formula & space group & system & theory & remark & result \\
\hline
RuTi & No. 221 & $\mathrm{N_{i}}$, at 1 bar N$_{2}$, assuming no compound formation & r2SCAN+rVV10 on rescaled r2SCAN geometries & not checked against measurements & common logarithm of the equilibrium N-to-host atom ratio in solid solution at 400 °C -2.1; common logarithm of the equilibrium N-to-host atom ratio in solid solution at 800 °C -2.8 \\
gold & No. 225 & $\mathrm{N_{i}}$, at 1 bar N$_{2}$, assuming no compound formation & PBEsol on rescaled r2SCAN geometries & the same calculation in r2SCAN missed its lab check on heats of solution & common logarithm of the equilibrium N-to-host atom ratio in solid solution at 100 °C -53.2; common logarithm of the equilibrium N-to-host atom ratio in solid solution at 400 °C -31.3; common logarithm of the equilibrium N-to-host atom ratio in solid solution at 800 °C -21.1 \\